{"compound": "α-cristobalite SiO2(101) with 4.9 single silanols per nm²", "system": "band of the O-H stretch of weakly hydrogen-bonded OH bonded to Si (the lower in wavenumber of 2 such; one mode per cell) at the reacting site before the step O-H* + Ru(EtCp)(dmpd) → O-Ru(EtCp)* + Hdmpd (dmpd = 2,4-dimethylpentadienyl), 1.6 nm² cell", "method": "r2SCAN+rVV10", "remark": "such values missed their lab check in r2SCAN+rVV10", "harmonic vibrational wavenumber ν̃ [cm⁻¹]": 3697, "harmonic wavenumber with deuterium substituted for hydrogen [cm⁻¹]": 2693}